First-principles data

Within DFT-LDA, NaPd<sub>3</sub>B [P6/mmm] (remark: doubtful: it includes the strain energy of another functional's geometry) is found to have an E<sub>f</sub> of -0.31 eV atom⁻¹. TiSiC<sub>2</sub> [R3m] was studied in rev-vdW-DF2, where its E<sub>f</sub> equals -0.17 eV atom⁻¹. Rb<sub>3</sub>TeH [Pm-3m] was studied in DFT-LDA, where its E<sub>f</sub> equals -0.86 eV atom⁻¹. Cs<sub>2</sub>H<sub>4</sub>AsP [Imm2] was studied in RPA@r2SCAN, where its E<sub>f</sub> equals -0.33 eV atom⁻¹. Ir4Cu3 [R3] was studied in DFT-LDA (remark: doubtful: it includes the strain energy of another functional's geometry), where its E<sub>f</sub> equals 0.15 eV atom⁻¹. Ag3AlB8 [P6/mmm] was studied in r2SCAN+rVV10, where its E<sub>f</sub> equals 0.33 eV atom⁻¹. Within r2SCAN meta-GGA, Sn3PbGe4Si4 [P1] is found to have an E<sub>f</sub> of 0.12 eV atom⁻¹. RuTaO<sub>4</sub> [I4<sub>1</sub>md] was studied in HSE06 hybrid DFT, where its E<sub>f</sub> equals -2.13 eV atom⁻¹.